At the LDA on r2SCAN+rVV10 geometries level, a (11-20) slab in vacuum with 10 cation layers cleaved from bulk wurtzite AlN (space group P6_3mc) (HF coverage of 3 per 27 Å² on each side) (remark: not checked against measurements; sensitive to the arrangement of H) shows an absolute vacuum-level difference between the two surfaces of 0.01 eV. According to LAK on r2SCAN geometries, an O atom (bonded to 1 In, 1 Ga and 2 Zn; 3.40 Å from the defect) at an O vacancy (charge +2; the missing O was bonded to 1 Ga and 2 Zn; nearest metals Ga at 2.0 Å, Ga at 3.0 Å, Zn at 3.0 Å, Zn at 3.0 Å and Ga at 3.1 Å) in a-InGaZnO<sub>4</sub> cooled at a rate of 270 × 10¹² K/s (remark: such values missed their lab check; a learned potential made the glass; includes a lasting rearrangement of the glass; the sign means little, as η is near 1) has a ¹⁷O NMR quadrupolar coupling parameter C_Q of 1.63 MHz. At the LAK with a full core hole on r2SCAN geometries level, an O atom (neighbours Zn at 1.91 Å (which has 4 O), Zn at 1.98 Å (4 O), In at 2.10 Å (4 O); 1.74 Å from the defect) at an O vacancy (charge +2; the missing O was bonded to 2 In and 2 Zn; nearest metals In at 2.2 Å, Zn at 2.2 Å, Zn at 2.2 Å, In at 2.3 Å and Zn at 3.6 Å) in a-In–Ga–Zn–O with cation ratio In:Ga:Zn = 5:1:6 (broadening of 1 eV, energy axis shifted so the ZnO peak matches experiment) (remark: not checked against measurements; a learned potential made the glass; includes a lasting rearrangement of the glass) shows an absolute height of the 1st of 4 peaks in the oxygen K-edge absorption spectrum of 0.98 Mb, an absolute height of the 2nd of 4 peaks in the oxygen K-edge absorption spectrum of 0.51 Mb, an O K-edge XANES peak cross-section (peak 3 of 4) of 0.47 Mb and an O K-edge absorption cross section at the 4th of 4 peaks of 0.49 Mb. According to rev-vdW-DF2, the reaction between surface-bound AlCl and H that leaves Al and HCl adsorbed on the (0001) plane of cobalt (remark: this method puts whole depositions too far uphill) has a reaction energy E<sub>rxn</sub>, non-interacting separate adsorbates of 2.26 eV. According to r2SCAN+rVV10, a slab model of the antipolar orthorhombic Pbca Hf<sub>0.5</sub>Zr<sub>0.5</sub>O<sub>2</sub> (211) surface (free-standing, 4 cation layers) (Miller indices referred to a 10.0 × 5.2 × 5.1 Å cell, alternating Hf and Zr planes, clean surface) (remark: not checked against measurements) has a ⟨M–O⟩ bond length of 2-coordinated O at the higher-vacuum-level termination of 1.99 Å, a Bader charge averaged over O atoms bound to 2 cations on the face of higher vacuum level of -1.25 e, a ⟨M–O⟩ bond length of 3-coordinated O at the higher-vacuum-level termination of 2.16 Å, a Bader charge averaged over O atoms bound to 3 cations on the face of higher vacuum level of -1.34 e, a ⟨M–O⟩ bond length of 4-coordinated O at the higher-vacuum-level termination of 2.18 Å and a Bader charge averaged over O atoms bound to 4 cations on the face of higher vacuum level of -1.34 e. According to harmonic transition-state theory on r2SCAN+rVV10//rev-vdW-DF2, the reaction Ru(C2H5)Cp(CO)2* + O* → Ru(cyclo[CCHCHCHCH])(C2H5)(CO)2* + OH* on Ru(0001) precovered with 7.5 O per nm² (in-plane cell area 1.59 nm²) (remark: the same calculation in rev-vdW-DF2 missed its lab check on clean surfaces' barriers; an adsorbed state may be short-lived; a lower minimum lies just before the saddle; may be too fast, as any rise to the separated fragments isn't counted) has a base-10 logarithm of the per-site forward rate constant in s⁻¹ at 200 °C and unit coverages of 8.9, a base-10 logarithm of the per-site forward rate constant in s⁻¹ at 300 °C and unit coverages of 9.6 and a base-10 logarithm of the per-site forward rate constant in s⁻¹ at 400 °C and unit coverages of 10.1. According to RPBE//rev-vdW-DF2, the conversion of Rh(CH<sub>2</sub>CHCH<sub>2</sub>)* to CH<sub>2</sub>CHCH<sub>2</sub>* and Rh* on the oxygen-covered (11.9 atoms/nm²) (111) face of rhodium (in-plane cell area 1.01 nm²) (remark: this method puts whole depositions too far uphill; the layer rearranges into a higher form than its reference, and a lower one may exist) has a reaction energy E<sub>rxn</sub>, non-interacting separate adsorbates of 1.21 eV. According to HISS, near-interface O vacancy in Al<sub>2</sub>O<sub>3</sub>/GaN(0001) (amorphous Al<sub>2</sub>O<sub>3</sub> on GaN(0001) (Ga face), interface no. 1, 3.1 Å from the interface into the Al<sub>2</sub>O<sub>3</sub>, site with 3 Al nearest neighbours) (remark: one site in one model; a metastable level in HSE06; not converged with the cell's size; a lower structure may be missing; the same calculation in HSE06 missed its lab check) has a thermodynamic charge transition level ε(+2/+1) referenced to the GaN valence band maximum of 3.31 eV. At the r2SCAN on r2SCAN+rVV10 geometries level, a surface N atom (bonded to 2 H and Si, and to Hf of the adsorbate; donating an H bond to N; 0.1 Å above the adsorbate-free surface's top heavy atom; one of 3 alike) beside the adsorbed product of the step N-HfCl3* + N2H4 → N-HfCl2(NHNH2)* + HCl (earlier: HfCl4 binds at N-H and loses Cl as HCl) on NH<sub>2</sub>- and NH-covered beta-phase Si<sub>3</sub>N<sub>4</sub>(0001) (6.0 and 6.0 per nm², respectively) (surface coverage 0.67 nm⁻²) (remark: the product may have lower forms) shows a ground-state Bader charge of N of -1.65 e, a Bader charge on N in the core-hole state, including the charge of the hole of -1.45 e and an initial-state N 1s CLS range over like atoms (max − min) of 0.57 eV. At the PBEsol on r2SCAN geometries level, the γ-line for a rigid shift of 1/6[11-2] on the (111) plane of Cu<sub>3</sub>Au in Pm-3m (interplanar spacing at the slip plane 2.12 Å, 2% biaxial tensile strain in the slip plane) (remark: not checked against measurements) shows a γ<sub>us</sub> (normal relaxation only) of 228 mJ/m² and a generalized stacking fault energy (GSFE) at the end of the slip path, relaxed only normal to the fault plane of 186 mJ/m². At the r2SCAN+rVV10 level, one Mo atom on free-standing monolayer 1H-MoS2 with a vacancy of one Mo and three of its S neighbours (cut from the upper face) (as-landed position, atom supplied from below) (remark: this method missed its lab check) shows a z − z<sub>mid</sub>, with z<sub>mid</sub> the mid-plane of the sheet of -0.11 Å. According to dielectric-dependent range-separated hybrid r2SCAN, Ga-for-Ge substitution in suspended single-layer GeS with puckered (phosphorene-like) structure has a most stable charge state for E<sub>F</sub> at midgap of 0.00 e, a highest stable charge state of 1 e and a lowest stable charge state of -1 e. According to r2SCAN on HSE06 geometries, an aluminum atom occupying a titanium lattice site in anatase (titania) (charge 0, spin 1/2, about Cs symmetry, nucleus: O with 2 Ti at 1.88 to 2.00 Å and 1 Al at 1.89 Å, 2.65 Å from the atom with the most spin, mean of 2 alike) (remark: a lower, rearranged state exists) has a ¹⁷O quadrupolar coupling constant C<sub>Q</sub> of -1.04 MHz and a local spin population from Voronoi analysis of 0.048 electrons. According to harmonic transition-state theory on optB88-vdW//rev-vdW-DF2, the Langmuir–Hinshelwood step NH<sub>3</sub>* + Cl* → NH<sub>2</sub>* + HCl* on the (110) surface of Mo precovered with 8.9 Cl per nm² (in-plane cell area 1.12 nm²) (remark: the same calculation in rev-vdW-DF2 missed its lab check on clean surfaces' barriers; the layer rearranges into a higher form than its reference, and a lower one may exist; the barrier may be too high, as the path starts above the reactants' lowest state) has a base-10 logarithm of the per-site forward rate constant in s⁻¹ at 200 °C and unit coverages of 2.7, a base-10 logarithm of the per-site forward rate constant in s⁻¹ at 300 °C and unit coverages of 4.6 and a base-10 logarithm of the per-site forward rate constant in s⁻¹ at 400 °C and unit coverages of 5.9. At the HSE06 on r2SCAN+rVV10 geometries level, polar orthorhombic (Pca21) Hf0.5Zr0.5O2 with Gd on 6.25% of the cation sites and compensating vacancies on 1.56% of the O sites (clamped to the polar phase's (111) plane at -3% biaxial strain, in its own lowest orientation, one quasi-random Hf15Zr15Gd2O63 cell) (remark: not checked against measurements) shows an energy above the polar Pca2_1 film of -1.2 meV per formula unit. According to r2SCAN meta-GGA, an oxygen vacancy next to a fluorine atom occupying an oxygen lattice site in bixbyite indium sesquioxide in Ia-3 (charge state +1) (remark: such values missed their lab check) has an initial-state O 1s core-level shift ΔE<sub>B</sub> with respect to the perfect crystal for the atom at 2.1 Å from the defect centre of 0.80 eV, an initial-state O 1s core-level shift ΔE<sub>B</sub> with respect to the perfect crystal for the atom at 3.0 Å from the defect centre of 0.42 eV, an oxygen 1s initial-state core-level shift (CLS) in binding energy with respect to the pristine crystal, for the one atom with the lower value among 2 inequivalent types 3.2 Å from the center of the defect of 0.58 eV, an initial-state chemical shift of the oxygen 1s binding energy, referenced to the perfect lattice, for the atom with the higher value of 2 distinct kinds lying 3.2 Å from the centre of the defect of 0.69 eV, an initial-state O 1s core-level shift ΔE<sub>B</sub> with respect to the perfect crystal for the atom at 3.4 Å from the defect centre of 0.37 eV and an initial-state O 1s core-level shift ΔE<sub>B</sub> with respect to the perfect crystal for the atom at 4.0 Å from the defect centre of 0.53 eV. At the HSE06 hybrid DFT level, interstitial chlorine (Cl<sub>i</sub>) diffusion in rhombohedral perovskite lanthanum aluminum oxide (path: the lowest for long-range travel, charge +1) (remark: not checked against measurements) shows a diffusion energy barrier of 2.06 eV. According to optB88-vdW//rev-vdW-DF2, the reaction CH3NCH2* → CH3NCH* + H* on Al-terminated γ-TiAl(110) (remark: not checked against measurements) has a reaction energy E<sub>rxn</sub>, non-interacting separate adsorbates of -0.46 eV. According to r2SCAN-D4//ωB97X-D3(BJ), Cl⁻ formation from gaseous WO<sub>2</sub>Cl<sub>2</sub> by electron-induced ion-pair dissociation, leaving WO<sub>2</sub>Cl⁺ (remark: not checked against measurements) has a thermochemical threshold E<sub>th</sub>(0 K) of 10.58 eV. At the r2SCAN-D4//ωB97X-D3(BJ) level, gaseous P(NMe2) (name: (dimethylamido)phosphorus) shows an electronic energy difference (triplet minus singlet) of 0.02 eV. At the RPBE//rev-vdW-DF2 level, the reaction 5 TaCl5(g) + 25/3 NH3(g) → Ta5N6(s) + 7/6 N2(g) + 25 HCl(g) (remark: this method missed its lab check, putting depositions too far uphill) shows a reaction energy without zero-point or thermal corrections of 15.18 eV, a Gibbs free energy change at 200 °C for gaseous reactants and products each at 1 bar of 5.43 eV, a Gibbs free energy change at 300 °C for gaseous reactants and products each at 1 bar of 3.91 eV and a Gibbs free energy change at 400 °C for gaseous reactants and products each at 1 bar of 2.38 eV. At the r2SCAN+rVV10 level, a freestanding (011)-oriented HfO<sub>2</sub> thin film 8 cation layers thick, cut from the ferroelectric orthorhombic Pca2_1 phase (polar axis c, in-plane lattice relaxed, with areas as cut, with 1 × (OH⁻ added on the positive face and H⁺ added on the negative face) per 37 Å² cell) (remark: not checked against measurements) shows a bulk-normalized polar displacement at the slab center (component along the bulk polarization) of 112 %, an absolute in-plane polar displacement of the cations with respect to the anions at mid-film of 0.230 Å and a cation off-centring towards the positive face, measured relative to the anions at the film centre of 0.227 Å. At the DFT (PBEsol) level, iron cluster (n = 2) on a bare TiN(111) substrate with an titanium-terminated surface (most stable configuration found, no reaction with the surface) (remark: the same calculation in r2SCAN+rVV10 missed its lab check; the slab's magnetism may be an artefact) shows an energy released per atom when isolated adatoms aggregate into the cluster (positive if exothermic) of 0.19 eV, an E_(N−1) + E<sub>1</sub> − E<sub>N</sub> (adsorbed clusters and isolated adatom) of 0.37 eV, an energy per atom relative to the bulk metal of 0.79 eV and an E<sub>b</sub>/n relative to isolated gas-phase atoms (positive = bound) of 4.87 eV. According to optB88-vdW//rev-vdW-DF2, Co/Si-terminated CoSi(100) with adsorbed CH<sub>3</sub>CCHC (remark: the same calculation in rev-vdW-DF2 missed its lab check) has a formation energy referenced to gas-phase CH<sub>4</sub> and H<sub>2</sub> of 4.18 eV. According to r2SCAN+rVV10//rev-vdW-DF2, NC(O)O(a) → NCO(a) + O(a) on the Cu(111) facet (remark: the same calculation in rev-vdW-DF2 missed its lab check) has an energy barrier for the surface reaction from the adsorbed initial state of 0.15 eV. At the HSE06 hybrid DFT level, Ti on Hf's site near the interface of amorphous HfO2 on amorphous SiO2 (0.4 Å into the amorphous HfO2 from interface 2, at a site bonded to 7 O) (remark: one site in one model; a metastable level; the glass itself may hold the carrier; not converged with the cell's size; this method missed its lab check) shows an E(-1/-2) − E<sub>V</sub>, with E<sub>V</sub> of amorphous HfO<sub>2</sub> of 4.68 eV, an E<sub>C</sub> − E<sub>t</sub> (-1/-2, a-HfO<sub>2</sub>) of 0.87 eV, an E(-1/-2) − E<sub>V</sub>, with E<sub>V</sub> of amorphous SiO<sub>2</sub> of 5.15 eV and an E<sub>C</sub> − E<sub>t</sub> (-1/-2, a-SiO<sub>2</sub>) of 2.32 eV. According to r2SCAN+rVV10//rev-vdW-DF2, the reaction H2O* → OH* + H* on Al/Ni-terminated NiAl(110) precovered with 10.7 O per nm² (0.94 nm² cell) (remark: the same calculation in rev-vdW-DF2 missed its lab check on clean surfaces' barriers; the barrier may be too high, as the path starts above the reactants' lowest state; the surface itself rearranges) has a change in apparent activation energy relative to the clean surface, both measured from the gas phase of -0.27 eV. At the RPBE + transition-state theory with r2SCAN vibrations level, the Al vacancy on Al-terminated L12 Al3Sc(110) (unreconstructed surface, lowest-energy termination) (remark: the same calculation in r2SCAN missed its lab check on pure metals' adatoms) shows a log10[D<sub>d</sub> (cm²/s)] across [001] at T = 300 °C of -11.3, a log10(δD_s / cm³ s⁻¹) at 100 °C across [001], stoichiometric crystal of -28.4, a log10(δD_s / cm³ s⁻¹) at 300 °C across [001], stoichiometric crystal of -21.8 and a log10(δD_s / cm³ s⁻¹) at 400 °C across [001], stoichiometric crystal of -20.0. According to ωB97M-V//ωB97X-D3(BJ), the gas-phase fragmentation of PtOBr⁺ to Br⁺ and neutral PtO (remark: not checked against measurements) has an energy of dissociation at 0 K of 4.25 eV. At the HSE06 hybrid DFT level, vacant O site near the boundary between non-crystalline ZrO<sub>2</sub> and non-crystalline Al<sub>2</sub>O<sub>3</sub> (d = 4.1 Å from interface 2 into a-ZrO<sub>2</sub>, local coordination 3 × Zr) (remark: one site in one model; the glass itself may hold the carrier; not converged with the cell's size; a lower structure may be missing; this method missed its lab check) shows an E(+2/0) − E<sub>V</sub>, with E<sub>V</sub> of amorphous ZrO<sub>2</sub> of 4.31 eV, an E<sub>C</sub> − E<sub>t</sub> (+2/0, a-ZrO<sub>2</sub>) of 0.75 eV, an E(+2/0) − E<sub>V</sub>, with E<sub>V</sub> of amorphous Al<sub>2</sub>O<sub>3</sub> of 3.93 eV and an E<sub>C</sub> − E<sub>t</sub> (+2/0, a-Al<sub>2</sub>O<sub>3</sub>) of 1.51 eV. At the r2SCAN+rVV10 level, monoclinic P21/c HfO<sub>2</sub> with 6.25% cation-site La doping and 1.56% of O sites vacant for charge compensation (on a (001) polar-phase template at -1% epitaxial strain, in its own energetically favored orientation, one Hf<sub>30</sub>La<sub>2</sub>O<sub>63</sub> quasirandom configuration) (remark: not checked against measurements) shows an ε<sub>r</sub>^S (static, mean) of 17.6, a static ε<sub>zz</sub> at fixed strain, z along the film normal, the long axis along z and the twofold axis normal to z of 15.5, an average ion-clamped dielectric constant ε<sub>∞</sub> of 4.61, a smallest principal static relative permittivity, strain-clamped of 15.0, an intermediate principal value of the clamped static dielectric tensor of 18.6 and an ε<sub>max</sub>^S (static, largest principal value) of 19.2. According to scalar-relativistic MP2, the O + Sn system (two neutral atoms in free space) (collision: head-on, energy: CM frame, electronic state: lowest found) (remark: not checked against measurements) has a distance of closest approach r<sub>0</sub> at E = 1000 eV of 0.4674 Å and a distance of closest approach r<sub>0</sub> at E = 3000 eV of 0.3015 Å.